Formula; Symmetry; Functional; Density of states within about 0.2 eV of the Fermi level [states/eV per atom]; Drude plasma energy (mean over directions) [eV]; Resistivity times mean free path, ρλ (mean over directions) [10⁻¹⁶ Ω m²]
La2ScSi2; Immm, #71; r2SCAN meta-GGA; 0.921; 2.719; 21.87